Calculated properties

When H_ad on acac/Ru(10-15) with an acac areal density of 1.8 nm⁻² (1.69 nm² cell, acac: acetylacetonate) is calculated with r²SCAN+rVV10//rev-vdW-DF2 (remark: the same calculation in rev-vdW-DF2 missed its lab check on clean surfaces; the clean surface's cell may differ in width), the adsorption energy penalty vs. the clean surface (positive = weaker binding) is 0.02 eV. When Mo(N(CH3)2)4 adsorbed on Mo(110) precovered with 11.4 O per nm² (in-plane cell area 1.75 nm²) is calculated with RPBE//rev-vdW-DF2 (remark: the same calculation in rev-vdW-DF2 missed its lab check on clean surfaces; includes a transfer of charge that depends on the cell, and is probably overstated; an adsorbed state may be short-lived; it may split as it lands; the layer has a lower arrangement that the search missed; it binds differently on the clean surface), the adsorption energy penalty vs. the clean surface (positive = weaker binding) is -0.31 eV. When NH2 on Rh(111) at an initial Cp coverage of 1.3 nm⁻² (in-plane cell area 1.57 nm²) is calculated with optB88-vdW//rev-vdW-DF2 (remark: the same calculation in rev-vdW-DF2 missed its lab check on clean surfaces; the clean surface's cell may differ in width), the adsorption energy penalty vs. the clean surface (positive = weaker binding) is 0.08 eV.